Calculated properties

SevenNet-l3i5+D3(BJ) (machine-learned potential) predicts that AgAu3In4O8 in R-3m has a bulk modulus K of 126 GPa.

SevenNet-0 (machine-learned potential) gives InCrO₃ in R3̄ a bulk modulus K of 180 GPa.

SevenNet-l3i5 (machine-learned potential) gives MgBeZn₂O₄ in I4̄2m a bulk modulus K of 142 GPa.

PBEsol gives Sr₂PtZn in Amm2 a bulk modulus K of 38 GPa.

r2SCAN predicts that Co₈Au in I4/mmm has a bulk modulus K of 202 GPa.

PET-OMAD-S (machine-learned potential) predicts that YScPd2 in Immm has a bulk modulus K of 100 GPa.

PBEsol gives HfZrMoIr in F4̄3m a bulk modulus K of 200 GPa.

PET-OMat-S (machine-learned potential) predicts that Ba₄Zn₂Bi₃Sb in Cm has a bulk modulus K of 28 GPa.